First-principles data

## wurtzite GaAs (P63mc), +2.4% biaxial strain parallel to (0001)
DFT (PBE) results
wavenumber of the lowest-lying optical phonon at the Brillouin zone centre (negative if imaginary): 55.15 1/cm